r2SCAN run on amorphous InGaZnO4 cooled from the melt at 270 K/ps, O atom (bonded to 3 Ga; to 1 In and 2 Ga without the defect; 3.38 Å from the defect) at interstitial H (charge -1; as a hydroxyl; nearest metals Ga at 2.2 Å, Ga at 2.3 Å, Ga at 2.6 Å, Zn at 2.7 Å and Ga at 2.8 Å) (remark: such values missed their lab check; a learned potential made the glass; metals trap two of the electrons, and in HSE06 such forms are almost never as stable as charge +1; includes a lasting rearrangement of the glass) finished: electric quadrupole coupling constant C_Q of the O-17 nucleus = 5.61 MHz, electric-field-gradient (EFG) asymmetry η = 0.34
r2SCAN with semicore states run on amorphous phase of In-Ga-Zn-O with 2:1:1 cation stoichiometry, O atom (bonded to 1 In, 1 Ga and 1 Zn at 1.83 to 2.07 Å), undefected host, quenched structure no. 6 (remark: such values missed their lab check; a learned potential made the glass) finished: electric quadrupole coupling constant C_Q of the O-17 nucleus = 4.14 MHz
LAK on r2SCAN geometries run on amorphous InGaO_x (In/Ga = 1/1), O atom (bonded to 2 In and 1 Ga; 3.78 Å from the defect) at an O vacancy holding two H (charge 0; as two H on metals; the missing O was bonded to 2 In and 1 Ga; nearest metals Ga at 1.9 Å, In at 2.1 Å, In at 2.2 Å, Ga at 3.6 Å and In at 3.7 Å) (remark: such values missed their lab check; a learned potential made the glass; the sign means little, as η is near 1) finished: electric quadrupole coupling constant C_Q of the O-17 nucleus = -2.29 MHz
r2SCAN run on amorphous phase of In-Ga-Zn-O with 5:1:3 cation stoichiometry, O atom (bonded to 3 In and 1 Zn at 1.91 to 2.17 Å), undefected host, quenched structure no. 1 (remark: such values missed their lab check; a learned potential made the glass) finished: electric quadrupole coupling constant C_Q of the O-17 nucleus = -2.40 MHz, electric-field-gradient (EFG) asymmetry η = 0.59